DFT results

According to one-shot HSE06 on r²SCAN+rVV10 orbitals and geometries, a substrate-free Hf0.5Zr0.5O2 film with a thickness of 6 cation layers, cut parallel to the (111) plane of the polar Pca21 crystal (polar axis c, Hf and Zr in alternate planes, with 1 × (OH⁻ added on the positive face and H⁺ added on the negative face), doped with 2 Gd for Hf and 1 O vacancy per 45 Å² cell, dopants in the outermost cation layer at the polarization's positive face) (remark: not checked against measurements; includes a lasting rearrangement of the host) has a dopant solution energy (bixbyite Gd2O3 consumed, monoclinic HfO2 formed) of -0.970 eV per Gd.
According to rev-vdW-DF2, the reaction Si3H8* → SiH3SiH2SiH2* + H* on Ru/Si-terminated CsCl-type RuSi(110) precovered with 12.3 O per nm² (0.97 nm² cell) (remark: this method missed its lab check on clean surfaces' barriers; the layer has a lower arrangement that the search missed; the surface itself rearranges; counts from the reactant's rearranged layer; the search may have missed a lower arrangement of the layer; may include a further rebuilding of the surface; the clean surface was searched harder than the layer; it binds differently on the clean surface) has a ΔEa,app (covered − clean), with gas-phase reference states of 3.22 eV.
At the PBE0-D3(BJ) on r²SCAN+rVV10 geometries level, the reaction Si-O + NH3 → Si-NH2 + H-O of one molecule with one Si-O bond in vitreous Hf2Si2O5N2 (at one 1.59 Å bond picked for a low transition state, with the attacked Si bonded to 3 O and 1 N, and the leaving O to 1 Si and 1 Hf at an angle of 132° to the bond) (remark: a learned potential made the glass) shows a theoretical Eg(Γ) before the molecule arrives of 4.85 eV, a theoretical band gap Eg of the simulation cell (Γ point, pre-reactive complex) of 4.95 eV and a theoretical Eg (supercell, Γ, product state) of 5.12 eV.
At the r²SCAN ΔSCF on r²SCAN+rVV10 geometries level, a surface O atom (bonded to H and 2 La, and to Ta of the adsorbate; 0.1 Å above the adsorbate-free surface's top heavy atom) beside the adsorbed product of the step O-Ta(NtBu)(NEt2)2* + H2O → O-Ta(NtBu)(NEt2)(OH)* + HNEt2 (earlier: Ta(NtBu)(NEt2)3 binds at O-H and loses NEt2 as HNEt2) on (0001) face of hexagonal-phase La2O3 after hydroxylation, with OH at an areal density of 10.0 nm⁻² (coverage 0.83 per nm²) (remark: its lab check passed, but had no case like this; one of several forms of this termination; the surface is metastable, as it has a lower form; the substrate's O line converged slowly; the product may have lower forms) shows an O 1s initial-state shift vs. the substrate line of 1.43 eV.
According to r²SCAN+rVV10, the reaction P-O + HBr → P-Br + H-O of one molecule with one P-O bond in phosphosilicate glass with one P to eight Si (modelled as Si32P4O74) (at one 1.56 Å bond picked as typical, with the attacked P bonded to 4 O, and the leaving O to 1 P and 1 Si at an angle of 127° to the bond, at the transition state) (remark: the glass is a bond-switching model; other bonds change too; the highest of 2 saddles; a higher saddle may lie on the way) has a magnitude of the imaginary frequency with all other glass atoms fixed of 165 cm-1, a P(attacked)–O(leaving) distance of 2.21 Å, a P(attacked)–Br(molecule) distance of 2.21 Å, a distance between the Br of the molecule and the transferred H of 3.87 Å and an O(leaving)–H(transferred) distance of 1.59 Å.
According to HSE06 (partly with r²SCAN force constants) + T-matrix and Boltzmann transport, Zn-site Ag in zincite (zinc monoxide) (charge -1, no free-carrier scattering, 1e20 defects/cm³) (remark: the same calculation in r2SCAN missed its lab check on dopants that give free carriers; the defect's scattering is probably a little low) has a mean phonon-defect scattering rate τ⁻¹ at 1.5 THz from the force-constant perturbation VK alone of 30 ns⁻¹, a mean phonon-defect scattering rate τ⁻¹ at 2 THz from the force-constant perturbation VK alone of 100 ns⁻¹, a mean phonon-defect scattering rate τ⁻¹ at 3 THz from the force-constant perturbation VK alone of 58 ns⁻¹ and a mean phonon-defect scattering rate τ⁻¹ at 4 THz from the force-constant perturbation VK alone of 58 ns⁻¹.
At the harmonic transition-state theory on r²SCAN+rVV10//rev-vdW-DF2 level, the reaction AlH3* + NiCl2* → AlH3Cl* + NiCl* on the Al-terminated Ni2Al3(10-11) surface (remark: the same calculation in rev-vdW-DF2 missed its lab check on barriers) shows a log10 of the forward rate constant in s⁻¹ at 200 °C, per site at unit coverages of 5.8, a log10 of the forward rate constant in s⁻¹ at 300 °C, per site at unit coverages of 7.1, a log10 of the forward rate constant in s⁻¹ at 400 °C, per site at unit coverages of 8.0 and a log10 kb (s⁻¹ per site, unit coverages) at 300 °C of 7.0.
According to RPBE//rev-vdW-DF2, H2O* → OH* + H* on Ru(0001) precovered with 2.9 PF3/nm² (1.02 nm² cell) (remark: any barrier to entering the layer is left out) has a saddle-point energy with respect to the gaseous reactant of 0.83 eV.
According to r2SCAN meta-GGA, an O atom (bonded to 1 In, 1 Ga and 1 Zn; 3.92 Å from the defect) at an O vacancy (charge 0; the missing O was bonded to 1 In, 1 Ga and 1 Zn; nearest metals In at 2.3 Å, Zn at 2.3 Å, Ga at 2.6 Å, Ga at 2.6 Å and Zn at 3.2 Å) in amorphous mixed oxide of indium, gallium and zinc in the atomic proportions 1:4:1 (remark: such values missed their lab check; a learned potential made the glass; it may ionize in a larger cell; includes a lasting rearrangement of the glass) has a ¹⁷O quadrupole coupling C_Q (eQV_zz/h) of -4.78 MHz and a quadrupolar asymmetry of 0.67.
At the r2SCAN meta-GGA level, an isolated Rh atom dissolved in a-SiO2 (OH:Si = 1:6) (charge +2, mean over cells' lowest sites) (remark: this method missed its lab check; the glass is a bond-switching model) shows a nearest-neighbour distance from Rh of 2.16 Å.
At the r2SCAN meta-GGA level, Ga on As's site next to a vacancy of As in zinc-blende GaAs in F-43m (net spin 0 μB at charge +1 and 1 μB at charge 0, in a metastable form at charge 0) shows a mass-weighted displacement ΔQ between charge states +1 and 0 of 6.51 amu^½ Å and a maximum atomic displacement between charge states +1 and 0 of 0.52 Å.
At the B2GP-PLYP-D3(BJ)//ωB97X-D3(BJ) level, the gas-phase ion-pair formation e⁻ + NEtMe2 → NMe2⁺ (rearranged) + C2H5⁻ + e⁻ (parent molecule: ethyldimethylamine) (remark: not checked against measurements) shows a thermodynamic threshold (T = 0 K) of 9.25 eV.